amorphous HfO2 with 6.7 OH per 100 Å² of surface, tetrakis(dimethylamido)hafnium adsorbed on a full inhibitor layer of chlorotrimethylsilane (bound by SiMe3Cl + H* → SiC3H9* + HCl; 2.5 per nm²), 1.19 nm² surface unit cell by transition-state theory on optB88-vdW//r2SCAN+rVV10 (remark: not checked against measurements; one patch of a glass that a learned potential made; with estimated vibrations) → kB T² d ln k_des/dT for molecular desorption at 250 °C 1.08 eV, lg(k_des/s⁻¹), molecular desorption, T = 150 °C 6.2, lg(k_des/s⁻¹), molecular desorption, T = 250 °C 8.7, lg(k_des/s⁻¹), molecular desorption, T = 350 °C 10.4
amorphous SiO2 with 4.1 OH per 100 Å² of surface, bis(cyclopentadienyl)dihydridomolybdenum adsorbed on a full inhibitor layer of bis(dimethylamino)dimethylsilane (bound by SiMe2(NMe2)2 + H* → SiC4H12N* + C2H7N; 2.1 per nm²), less one molecule per cell,, 1.45 nm² surface unit cell by transition-state theory on HSE06-D3(BJ)//r2SCAN+rVV10 (remark: not checked against measurements; one patch of a glass that a learned potential made; the reference layer relaxed to a lower form; the slab has a lower form; with estimated vibrations) → kB T² d ln k_des/dT for molecular desorption at 250 °C 0.76 eV, lg(k_des/s⁻¹), molecular desorption, T = 150 °C 7.9, lg(k_des/s⁻¹), molecular desorption, T = 250 °C 9.7, lg(k_des/s⁻¹), molecular desorption, T = 350 °C 10.9
bare Ru(0001), dicarbonyl(cyclopentadienyl)cobalt adsorbed on a full inhibitor layer of aniline (bound by aniline → C6H6N* + ½ H2; 1.9 per nm²), less one molecule per cell,, 1.57 nm² cell by transition-state theory on rev-vdW-DF2//r2SCAN+rVV10 (remark: not checked against measurements; with estimated vibrations) → kB T² d ln k_des/dT for molecular desorption at 250 °C 3.44 eV, lg(k_des/s⁻¹), molecular desorption, T = 150 °C -22.4, lg(k_des/s⁻¹), molecular desorption, T = 250 °C -14.5, lg(k_des/s⁻¹), molecular desorption, T = 350 °C -9.2
TiN(111) ending in a complete oxygen layer at the would-be nitrogen sites, with every third O atom bonded to H, TiCl4 adsorbed, 0.93 nm² surface unit cell by transition-state theory on optB88-vdW//r2SCAN+rVV10 (remark: not checked against measurements) → kB T² d ln k_des/dT for molecular desorption at 250 °C 0.87 eV, lg(k_des/s⁻¹), molecular desorption, T = 150 °C 7.4, lg(k_des/s⁻¹), molecular desorption, T = 250 °C 9.4, lg(k_des/s⁻¹), molecular desorption, T = 350 °C 10.7, lg(k_des/s⁻¹), molecular desorption, T = 450 °C 11.6
amorphous Si3N4 surface with 4.3 NH2 nm⁻² and 4.3 NH nm⁻², dicarbonyl(methylcyclopentadienyl)(nitrosyl)molybdenum adsorbed on a full inhibitor layer of acetylacetone (enol) (bound by Hacac + NH2* → C5H7O2* + NH3; 3.4 per nm²), less one molecule per cell,, 1.16 nm² surface unit cell by transition-state theory on HSE06-D3(BJ)//r2SCAN+rVV10 (remark: not checked against measurements; one patch of a glass that a learned potential made; the slab has a lower form; with estimated vibrations) → kB T² d ln k_des/dT for molecular desorption at 250 °C 0.73 eV, lg(k_des/s⁻¹), molecular desorption, T = 150 °C 9.2, lg(k_des/s⁻¹), molecular desorption, T = 250 °C 10.9, lg(k_des/s⁻¹), molecular desorption, T = 350 °C 12.0
clean (110) surface of tungsten, MoCl5 adsorbed on a full inhibitor layer of isopropanol (bound by iPrOH → C3H7O* + ½ H2; 4.0 per nm²), less one molecule per cell,, 1.48 nm² surface unit cell by transition-state theory on rev-vdW-DF2//r2SCAN+rVV10 (remark: not checked against measurements; its electronic state is in doubt; with estimated vibrations) → kB T² d ln k_des/dT for molecular desorption at 400 °C 4.54 eV, lg(k_des/s⁻¹), molecular desorption, T = 250 °C -25.1, lg(k_des/s⁻¹), molecular desorption, T = 400 °C -15.3, lg(k_des/s⁻¹), molecular desorption, T = 550 °C -9.2
clean (110) surface of molybdenum, benzoic acid adsorbed, 1.12 nm² surface unit cell by transition-state theory on optB88-vdW//r2SCAN+rVV10 (remark: not checked against measurements) → kB T² d ln k_des/dT for molecular desorption at 250 °C 3.59 eV, lg(k_des/s⁻¹), molecular desorption, T = 150 °C -22.9, lg(k_des/s⁻¹), molecular desorption, T = 250 °C -14.7, lg(k_des/s⁻¹), molecular desorption, T = 350 °C -9.1, lg(k_des/s⁻¹), molecular desorption, T = 450 °C -5.2
amorphous Al2O3 with 7.2 OH per 100 Å² of surface, bis(tert-butylimido)bis(dimethylamido)molybdenum adsorbed on a full inhibitor layer of bis(dimethylamino)dimethylsilane (bound by SiMe2(NMe2)2 + H* → SiC4H12N* + C2H7N; 1.8 per nm²), less one molecule per cell,, 1.11 nm² surface unit cell by transition-state theory on optB88-vdW//r2SCAN+rVV10 (remark: not checked against measurements; crowded by its periodic images; it binds more strongly between the inhibitors; one patch of a glass that a learned potential made; rates may be too high at low temperature; the slab has a lower form; with estimated vibrations) → kB T² d ln k_des/dT for molecular desorption at 250 °C 1.51 eV, lg(k_des/s⁻¹), molecular desorption, T = 150 °C 1.7, lg(k_des/s⁻¹), molecular desorption, T = 250 °C 5.1, lg(k_des/s⁻¹), molecular desorption, T = 350 °C 7.5